[HISS] a Si vacancy near the interface of SiO2 on relaxed Si0.5Ge0.5(001), 3.3 Å into the Si0.5Ge0.5 from interface 2, at a site bonded to 2 Ge + 2 Si (remark: one site in one model; a nearby site is lower; a lower state of another sort isn't counted; includes a wider rearrangement of the stack; the same calculation in HSE06 missed its lab check): Fermi level position above the Si0.5Ge0.5 VBM where the stable charge state changes between 0 and -1 = 0.60 eV
[HSE] missing germanium atom near the interface of pseudomorphic Si0.5Ge0.5 on Si(001), 2.1 Å into the Si0.5Ge0.5 from interface 1, at a site bonded to 4 Si (remark: one site in one model; a nearby site is lower; a lower state of another sort isn't counted; this method missed its lab check): Fermi level position above the Si0.5Ge0.5 VBM where the stable charge state changes between 0 and -1 = 0.36 eV, E_C − E_t (0/-1, Si0.5Ge0.5) = 0.38 eV, (0/-1) charge transition level above the Si VBM = 0.87 eV, depth of the (0/-1) transition level below the Si conduction band edge = 0.25 eV